compound; symmetry; functional; result
Ir3CrB; P6_3/mmc, #194; DFT-r2SCAN; "theoretical density 16.52 g/cm3; crystal binding energy relative to isolated atoms 6.22 eV/atom; DOS(EF) 0.93 per eV per atom"
Mo3Lu2O12; Fmm2, #42; r2SCAN+D4; "theoretical density 5.18 g/cm3; E_hull (compound itself excluded from the hull) 91 meV atom⁻¹"